Computed values

crystal; symmetry; system; method; remark; result
gaseous Ti(NH2)3(NMe2)⁻; -; doublet, anion of: triamido(dimethylamido)titanium; ωB97X-D3(BJ); -; "Ti partial atomic charge (Hirshfeld) 0.37 e; partial charge carried by each NH₂ moiety in the Hirshfeld scheme -0.32 e; Hirshfeld (stockholder) charge on the dimethylamido moiety -0.40 e; unpaired spin population on titanium from Hirshfeld analysis 0.89; net Hirshfeld spin per NH2 fragment 0.03; Hirshfeld spin density on the NMe2 ligand 0.03"
hydroxylated monoclinic HfO2(-111), with 2.3 terminal OH and 2.3 bridging OH per nm²; -; band of the O-H stretch of OH bonded to Hf (one mode per cell) at the reacting site before the step O-H* + WF6 → O-WF5* + HF, 1.3 nm² cell; rev-vdW-DF2; -; average length of the bonds undergoing the stretching vibration 0.972 Å
F interstitial in amorphous In-Ga-Zn-O (In:Ga:Zn = 1:1:4); -; charge -1, as a fluoride ion, with F bonded to Zn at 2.04 Å, Zn at 2.26 Å, Zn at 2.43 Å, In at 2.50 Å; r²SCAN; a learned potential made the glass; "ω_max of the defect (harmonic, host fixed) 335 1/cm; Bader charge on that F atom -0.81 e"
β-Si3N4; P63/m; Al on Si's site next to interstitial H, charge 0, C1 symmetry, atom: the defect's H, with 1 N as neighbours; r²SCAN; -; "H···N distance to the nearest acceptor that the N–H bond points toward 1.68 Å; R(N···N) to the nearest acceptor faced by the N–H group 2.74 Å; N-H···N angle to the nearest acceptor that the N-H bond points toward 177 deg"